DFT results

crystal	space group	system	lab value	theory	work function [eV]
TiAu2Cu	P4/mmm	(110) slab, 4.2 Å thick film	-	BEEF-vdW	4.60
V3Au2	I4/mmm	(110) surface, 6.5 Å film	-	HISS	4.64
MgNi2Si2	I4/mmm	(100) surface, 11.4 Å film	-	r2SCAN+rVV10	4.69
fcc Co	-	(111) slab, 10.0 Å thick film	Co (fcc, Fm-3m): work function 5 eV	r2SCAN	5.11